Task: estimate the DFT-PBEsol result for V3 W1 Zr2 (R-3m, #166).
Answer: density of states within about 0.4 eV of the Fermi level 1.380 states/eV per atom

Task: estimate the r²SCAN+SOC result for C1 Hf8 N7 (P2/m, #10).
Answer: density of states within about 0.4 eV of the Fermi level 0.213 states/eV per atom

Q: What does DFT-PBEsol give for Co1 Hf2 Rh1 (P4/mmm, #123) (remark: doubtful: the cells may be in different spin or electronic states, so their differences needn't come from the stated change)?
A: The density of states within about 0.4 eV of the Fermi level is 0.939 states/eV per atom.

Task: estimate the DFT-PBEsol result for a (110) film of CsSnS3 (about 7 Å thick).
Answer: ionization energy 5.1 eV

Q: What does DFT-r2SCAN give for a carbon substitutional on nitrogen (next to 3 Hf, 1 Sc and 2 Zr) in Hf2 N4 Sc1 Zr1 (P2/m, #10) (1/16 substitution)?
A: The substitution energy is 1.4 eV.

Task: estimate the DFT-PBEsol result for a neutral Ni-on-U antisite in UNi2Al3 (Cmmm) (36-atom cell, from the pure elements).
Answer: formation energy 2.4 eV

Task: estimate the DFT-PBEsol result for Ag2 Al2 S1 Te3 (C2, #5).
Answer: formation energy -0.4 eV/atom

Task: estimate the DFT-PBEsol result for the neutral oxygen vacancy (next to 2 Cr and 4 Mg) in Cr1 Mg6 Ni1 O8 (P4/mmm, #123) (32-atom host supercell).
Answer: density of states within about 0.4 eV of the Fermi level 0.159 states/eV per atom, spin polarisation near the Fermi level -31.80 %, net spin moment of the cell 9.361 μB and largest spin moment on one atom 2.858 μB

Task: estimate the DSH result for a cadmium substitutional on indium in delafossite silver indium oxide (1/7 substitution).
Answer: calculated gap between filled and empty levels 0.000 eV

Task: estimate the DFT-HSE06 result for a boron substitutional on silicon (site 2 of 3) in Ge8 Si5 Sn3 (I-4, #82) (1/10 substitution) (remark: doubtful: it includes the strain energy of another functional's geometry).
Answer: substitution energy 1.3 eV

Q: What does r²SCAN+D3(BJ) give for Hg2 S3 Zn1 (Cmc2$_{1}$, #36)?
A: The volume is 23 Å³/atom.

Task: estimate the DFT-HSE06 result for Y2ScZr3N6 (C2/m) (remark: doubtful: it includes the strain energy of another functional's geometry).
Answer: formation energy -1.9 eV/atom

Task: estimate the DFT-PBEsol result for a neutral Ir vacancy (site 2 of 2) in Ir3CuAl4 (P4/mmm) (32-atom cell).
Answer: density of states within about 0.4 eV of the Fermi level 0.235 states/eV per atom

Task: estimate the DFT-HSE06 result for an In3 Pd2 Sc3(10-10) slab (P-62m, #189) (d$_{slab}$ = 19.2 Å).
Answer: density of states within about 0.2 eV of the Fermi level 0.528 states/eV per atom

Task: estimate the rVV10 result for S6 Sn2 Zr1 (P-31m, #162) (remark: doubtful: the gap is so narrow that the bands may be inverted).
Answer: hole mass (harmonic mean over directions) 0.461 m_e

Q: What does TM give for neutral phosphorus on the lithium site in lithium ferrophosphate (LiFePO$_{4}$) (Cmcm, #63) (28-atom host supercell)?
A: The net spin moment of the cell is 16 μB and the largest spin moment on one atom is 3.614 μB.